Simulation summary

Calculations on a Zn atom (bonded to 4 O; 2.53 Å from the defect) at interstitial H (charge +1; as a hydroxyl; nearest metals Zn at 2.2 Å, Zn at 2.5 Å, In at 2.6 Å, In at 2.6 Å and In at 2.8 Å) in amorphous In-Zn-O with In:Zn = 1:2 with HSE06 on r²SCAN geometries (remark: such values missed their lab check; a learned potential made the glass) yield a C_Q (e²qQ/h) of ⁶⁷Zn of -21.2 MHz.
Calculations on a Zn atom (bonded to 4 O; 3.52 Å from the defect) at an O vacancy (charge 0; the missing O was bonded to 2 In and 2 Ga; nearest metals Ga at 1.6 Å, In at 2.0 Å, In at 2.2 Å, Ga at 2.2 Å and Zn at 3.5 Å) in amorphous In-Ga-Zn oxide (In:Ga:Zn = 2:3:1) with HSE06 on r²SCAN geometries (remark: such values missed their lab check; a learned potential made the glass) yield a C_Q (e²qQ/h) of ⁶⁷Zn of 29.2 MHz.
With HSE06 on r²SCAN geometries, we obtain for a Zn atom (bonded to 4 O; 3.52 Å from the defect) at interstitial H (charge +1; as a hydroxyl; nearest metals Zn at 2.4 Å, Zn at 2.5 Å, Zn at 2.5 Å, Zn at 2.6 Å and In at 2.7 Å) in amorphous In-Zn-O with In:Zn = 1:5 (remark: such values missed their lab check; a learned potential made the glass) a C_Q (e²qQ/h) of ⁶⁷Zn of 26.0 MHz.
With r2SCAN meta-GGA, we obtain for a Zn atom (bonded to 4 O; 2.12 Å from the defect) at an O vacancy (charge +2; the missing O was bonded to 2 Ga and 2 Zn; nearest metals Ga at 1.7 Å, Zn at 2.1 Å, Ga at 2.5 Å, Zn at 2.7 Å and Ga at 3.1 Å) in a-InGaZnO$_4$ (low density, 4.75 g/cc) (remark: such values missed their lab check; a learned potential made the glass; includes a lasting rearrangement of the glass) a C_Q (e²qQ/h) of ⁶⁷Zn of -9.8 MHz and a quadrupole asymmetry parameter η of 0.87.